{"compound": "AgGaCl3Br", "space_group": "P1", "method": "r2SCAN+D3(BJ)", "remark": "doubtful", "hole mass (harmonic mean over directions) [m_e]": 6.566}
{"compound": "rhombohedral CdZnSeTe", "space_group": "#160", "method": "DFT-r2SCAN", "computed smallest direct gap [eV]": 0.381}